DFT results

the (100) tetragonal Co3 Cu4 surface in #107 (6.2 Å thick layer) was studied in r2SCAN, where its density of states within about 0.2 eV of the Fermi energy equals 0.588 states/eV per atom, its spin polarisation near the Fermi level equals -50.43 % and its maximum local spin moment equals 2.080 μ_B.

Au_Cu (site 2 of 3) in orthorhombic Ag1 Cu5 in #65 (substitution level 1/30) was studied in BEEF-vdW, where its density of states within about 0.4 eV of the Fermi energy equals 0.285 states/eV per atom.

Within HSE06, monoclinic Cd3 Mg1 S3 Se2 Zn1 in #8 is found to have a density of 4.513 g cm⁻³, a mean nearest-neighbour distance of 2.478 Å, a lattice parameter a of 13.75 Å, a length of lattice vector b of 4.129 Å, a length of lattice vector c of 10.15 Å and a β (conventional cell) of 119.6 degrees.

The (311) surface of CmO2 in Fm-3m (9.7 Å film) was studied in LDA+U, where its maximum local spin moment equals 6.078 μ_B.

the (100) orthorhombic Mg1 Pd4 Pt1 surface in #65 (7.8 Å thick layer) was studied in HSE06 (remark: doubtful: it includes the strain energy of another functional's geometry), where its surface energy equals 1.55 J/m².

Within PET-OMat-S (machine-learned potential), zinc-blende CdSe is found to have a formation energy of -0.63 eV/atom. When CdSe (hexagonal, P63mc) is measured, the formation enthalpy is -144.8 kJ/mol (298 K).

tetragonal Cr1 Fe5 Pd2 in #139 was studied in PBEsol (remark: doubtful), where its density of states within about 0.4 eV of the Fermi energy equals 1.034 states/eV per atom, its spin polarisation near the Fermi level equals -18.29 % and its maximum local spin moment equals 2.157 μ_B.

Within HSE06, the (100) tetragonal ordered In0.8Al0.2As surface in #82 (19.0 Å thick layer) is found to have an electron affinity (EA) of 3.54 eV.